With r²SCAN, we obtain for MnGa2AlS6 (C2/c) (at 300 K) a median heat-carrier MFP of 120 nm, a median group velocity vg of the heat carriers of 3.5 km s⁻¹ and a median τph (heat carriers) of 26 ps.
Calculations on hexagonal CaPd5 (#191) with r²SCAN yield a critical temperature Tc (Coulomb pseudopotential μ* = 0.10) of 0.71 K and a critical temperature Tc (Coulomb pseudopotential μ* = 0.16) of 0.14 K.
With r²SCAN, we obtain for cubic NdTl (#221) a scattering efficiency of the most intense Raman band of 0 ×10⁻⁹ per cm per sr and a combined scattering efficiency of all Raman-active modes of 0 ×10⁻⁹ per cm per sr.
Calculations on monoclinic ClGdMoO4 (#12) with r2SCAN and HSE06 yield a static εr of 9.
With r2SCAN with spin–orbit coupling, we obtain for hole carriers in orthorhombic BiMgO3 (#62) (remark: The undoped crystal's own electrons and holes change the coefficient by 10 μV/K or more up to 10²¹ per cm³ at 300 K, up to 10²¹ at 600 K and up to 10²¹ at 900 K, and the second set's often at heavier doping and lower temperature too. Those values hang on the overlap, and on giving electrons and holes the same relaxation time. r2SCAN can close a real gap. HSE06 gives these bands no gap) a S at carrier concentration 1e+18 cm⁻³ and T = 600 K of 0 μV K⁻¹, a S at carrier concentration 1e+19 cm⁻³ and T = 600 K of 0 μV K⁻¹, a S at carrier concentration 1e+20 cm⁻³ and T = 600 K of 2 μV K⁻¹ and a S at carrier concentration 1e+21 cm⁻³ and T = 600 K of 19 μV K⁻¹.
With r2SCAN+U, we obtain for monoclinic BaCaF7Fe (#13) (remark: without LO-TO splitting) a highest-frequency Γ mode without LO–TO splitting of 590 cm-1.
Calculations on tetragonal As4In2MgSn (#121) with HSE06 with spin–orbit coupling yield a Seebeck coefficient S (undoped, DOS scattering, 600 K) of -698 μV K⁻¹ and a Seebeck coefficient S (undoped, DOS scattering, 900 K) of -454 μV K⁻¹.
With r2SCAN+rVV10, we obtain for monoclinic SSe2Zr (#11) a root-mean-square displacement of Zr along one axis at 0 K of 0.036 angstrom, a root-mean-square displacement of Se along one axis at 0 K of 0.042 angstrom and a root-mean-square displacement of S along one axis at 0 K of 0.054 angstrom.